DFT (r2SCAN) predicts that Ag1 Na1 S4 Y2 (space group Imma) has an electron density-of-states effective mass of 0.752 m_e, a m*e along the lightest axis of 0.614 m_e, a maximum directional electron effective mass of 0.75 m_e, a CB to CB+1 separation ΔE at the CBM k-point of 0.03 eV, a hole density-of-states effective mass of 1.501 m_e and a minimum eigenvalue of the hole effective-mass tensor of 0.45 m_e. DFT (r2SCAN) gives magnesium nickel hydride (Mg₂NiH₄) (space group I4̄2m) a D_calc of 2.68 g/cc, a formation energy with respect to competing phases of 41 meV atom⁻¹ and a cohesive energy (E_coh) of 2.74 eV per atom. Experiment gives Mg2NiH4 (C2/c) a density of 2.72 g/cm³. r²SCAN+rVV10 predicts that Hf1 I2 S2 (space group C2/m) has an electron effective mass m* of 1.90 m_e. r²SCAN, of the electrons alone, at long wavelengths gives Ga1 In1 Se4 Zn1 (space group I4̄) a birefringence Δn of 0.030 and an index of refraction (n) of 2.628. r²SCAN+rVV10 predicts that Ga1 Sb1 Te1 Zn1 (space group R3m) (remark: without LO-TO splitting) has a highest Γ-point phonon frequency of 228 cm-1. r²SCAN+rVV10, from the Fermi surface gives Au1 I1 Te2 (space group Pmma) an average plasma frequency of 1.39 eV. DFT (r2SCAN) gives B2 K3 O6 Y1 (space group Pnnm) an ε(0) of 9. r²SCAN, from the Fermi surface predicts that Sb7 Ti4 Zr6 (space group P3̄1m) has an average plasma frequency of 2.09 eV.